compound & space group & case & method & result \\
\hline
AuAg$_{14}$Zn & Amm2, No. 38 & neutral Ag vacancy (V$_{Ag}$) (site 3 of 7), 32-atom supercell & r²SCAN & density of states within about 0.4 eV of the Fermi level 0.234 states/eV per atom \\
FeRuGa & Pm, No. 6 & - & HSE & density of states within about 0.4 eV of the Fermi level 0.265 states/eV per atom; spin polarisation near the Fermi level -32.60 %; largest spin moment on one atom 3.534 μB \\
Hf$_{2}$Cr$_{3}$Ir & P6$_{3}$/mmc, No. 194 & neutral Hf vacancy (V$_{Hf}$), 36-atom supercell & r²SCAN & density of states within about 0.4 eV of the Fermi level 0.896 states/eV per atom \\
NiAs-type aluminium phosphide & - & Si at the P position (Si$_{P}$), 1 out of 24 & r²SCAN+D3(BJ) & density of states within about 0.4 eV of the Fermi level 0.176 states/eV per atom \\